r²SCAN+rVV10 gives monoclinic RbRhNpS3 (P2_1/m) a principal EFG component Vzz at the Rb site of -3.27 ×10²¹ V/m², an EFG asymmetry (Rb) of 0.31, a Rb quadrupolar coupling constant CQ (absolute value) of 10.6 MHz, a highest-frequency Rb NQR line of 5.37 MHz, a principal EFG component Vzz at the Rh site of -6.52 ×10²¹ V/m² and an EFG asymmetry (Rh) of 0.64.